Simulation summary

Formula, Symmetry, Case, expt., Method, Remark, Electron work function [eV]
Mn2Al, I4/mmm, "(110) surface, 9.7 Å film", -, r²SCAN, -, 4.88
Co2AuCu3Sn6 (11-20) surface, P312, 3.5 Å thick film, -, HSE06, -, 4.62
Sc3Ru2Co (010) surface, Cmmm, 6.6 Å thick film, -, BEEF-vdW, -, 4.45
La3Cr2N6 (101) surface, I4/mmm, 3.7 Å thick film, -, HSE06, doubtful, 3.39
ScPdIn2, -, "(001) thin film, thickness t ≈ 11 Å (ordered-cell indices), Mg substitution at the outermost In sites", -, BEEF-vdW, -, 3.55
PdCuAsO (100) surface, P4/nmm, 5.8 Å thick film, -, PBEsol, -, 5.04
CaYRh4Sn2 (11-20) surface, P-6m2, 4.4 Å thick film, -, PBEsol, -, 3.83
Ti2As (001) surface, I4/mmm, 21.1 Å thick film, -, LDA, -, 3.49
Pt2Te (0001) surface, P63/mmc, 8.7 Å thick film, -, r²SCAN+SOC, -, 5.00
YNi2Zn4 (101) surface, I4/mmm, 11.7 Å thick film, -, r²SCAN+rVV10, -, 4.73
Ta5Mo2 (100) surface, I4/mmm, 4.8 Å thick film, -, PBEsol, -, 3.81
W2C, P-31m, "(11-20) surface, 5.2 Å film", W2C (phase not stated): work function = 4.58 eV (Richardson constant 190 A/cm2K2), HSEsol, -, 3.95
Ca3Pd, -, "(010) film, about 10 Å thick, with La for the outermost Ca", -, r²SCAN, -, 2.65
PtSnNb2S8, -, "neutral antisite Pt on the Nb sublattice (Pt_{Nb}) (site 2 of 2) in a sheet, 36 atoms/cell", -, r²SCAN, -, 5.84
GaAl2BN4, I-4, "(100) surface, 6.3 Å film", -, PBEsol, "doubtful: a missing or small moment may come from starting with too little spin, or none", 5.86
CrGa2Sb2 (010) surface, Ibam, 5.8 Å thick film, -, PBEsol, -, 4.52